Simulation summary

reactant complex of the gas-phase ligand exchange Pt(acac)2 + Zn(C2H5)2 → Pt(C2H5)(acac) + Zn(C2H5)(acac), singlet; acac: acetylacetonate by ωB97X-D3(BJ) → r_Zn–O (bond formed during the reaction) 2.42 Å, MBO of the Zn–O bond that forms in the reaction 0.06
second transition state in the aqueous cleavage of the Zn-O bond of Zn(OH)(H2O)2-OIn(OH)2(H2O) (a cluster model of an oxide of In, Ga, Zn or Sn, such as IGZO or ITO) by H2O2 (keeping its O-O bond), 3 further explicit waters, etchant at 1 mol/L, a path on which the metal first binds the new group; at this point: Zn-O breaks by B3LYP-D4/C-PCM → d(Zn–O) for the bond to the leaving group 2.553 Å, absolute value of the imaginary frequency 99 cm^-1
the transition state in the aqueous cleavage of the Zn-O bond of Zn(OH)(H2O)2-OGa(OH)2(H2O) (a cluster model of an oxide of In, Ga, Zn or Sn, such as IGZO or ITO) by water, 3 further explicit waters, in pure water, hydrolysis; at this point: Zn-O breaks by B3LYP-D4/C-PCM → d(Zn–O) for the bond to the leaving group 2.929 Å, absolute value of the imaginary frequency 63 cm^-1
transition state in the aqueous cleavage of the Zn-O bond of Zn(OH)(H2O)2-OZn(OH)(H2O)2 (a cluster model of an oxide of In, Ga, Zn or Sn, such as IGZO or ITO) by acid hydrolysis with H3O⁺, 3 further explicit waters, etchant at 1 mol/L, hydrolysis; at this point: Zn-O breaks by B3LYP-D4/C-PCM → d(Zn–O) for the bond to the leaving group 2.994 Å, absolute value of the imaginary frequency 86 cm^-1
gaseous Zn(dmap)2, dmap: 1-dimethylamino-2-propoxo by PBE0-D3(BJ) → Zn-O internuclear separation (center-ligand) 1.862 Å, Zn-N internuclear separation (center-ligand) 2.176 Å, partial charge on the central Zn from IAO population analysis 1.45 e, central-atom Zn charge from Bader charge analysis 1.24 e
intermediate in the aqueous cleavage of the Zn-O bond of Zn(OH)(H2O)2-OZn(OH)(H2O)2 (a cluster model of an oxide of In, Ga, Zn or Sn, such as IGZO or ITO) by H2O2 (keeping its O-O bond), 3 further explicit waters, etchant at 1 mol/L, a path on which the metal first binds the new group; at this point: with the bond whole and a new group other than water on the metal by B3LYP-D4/C-PCM → d(Zn–O) for the bond to the leaving group 2.018 Å
gaseous Zn(acac)⁺, singlet, cation of: (acetylacetonato)zinc by ωB97X-D3(BJ) → centre-to-ligand Zn–O distance 1.833 Å, ∠O–Zn–O 113 degrees
first transition state in the aqueous cleavage of the Zn-O bond of Zn(OH)(H2O)2-OZn(OH)(H2O)2 (a cluster model of an oxide of In, Ga, Zn or Sn, such as IGZO or ITO) by HCl, 3 further explicit waters, etchant at 1 mol/L, its parts already together, a path on which the metal first binds the new group; at this point: Zn-Cl forms and Zn-O breaks by B3LYP-D4/C-PCM → d(Zn–O) for the bond to the leaving group 1.998 Å, absolute value of the imaginary frequency 82 cm^-1, interatomic distance r(Zn-Cl) for the developing bond 2.917 Å, bond angle between the attacking and departing groups 101 degrees
first transition state in the aqueous cleavage of the Zn-O bond of Zn(OH)(H2O)2-OSn(OH)3 (a cluster model of an oxide of In, Ga, Zn or Sn, such as IGZO or ITO) by HF with H3O⁺, 3 further explicit waters, etchant at 1 mol/L, its parts already together, a path on which the metal first binds the new group; at this point: Zn-F forms by B3LYP-D4/C-PCM → d(Zn–O) for the bond to the leaving group 1.978 Å, absolute value of the imaginary frequency 81 cm^-1, interatomic distance r(Zn-F) for the developing bond 2.707 Å, bond angle between the attacking and departing groups 67 degrees
intermediate in the aqueous cleavage of the Zn-O bond of Zn(OH)(H2O)2-OZn(OH)(H2O)2 (a cluster model of an oxide of In, Ga, Zn or Sn, such as IGZO or ITO) by NH2OH (by its O), 3 further explicit waters, etchant at 1 mol/L, a path on which the metal first binds the new group; at this point: with the bond whole and a new group other than water on the metal by B3LYP-D4/C-PCM → d(Zn–O) for the bond to the leaving group 1.966 Å
gaseous Zn(OSiH3), name: (siloxo)zinc by ωB97X-D3(BJ) → R_Zn–O 1.809 Å
first intermediate in the aqueous cleavage of the Zn-O bond of Zn(OH)(H2O)2-OIn(OH)2(H2O) (a cluster model of an oxide of In, Ga, Zn or Sn, such as IGZO or ITO) by oxalic acid, 3 further explicit waters, etchant at 1 mol/L, a path on which the metal first binds the new group; at this point: with the bond whole and a new group other than water on the metal by B3LYP-D4/C-PCM → d(Zn–O) for the bond to the leaving group 1.995 Å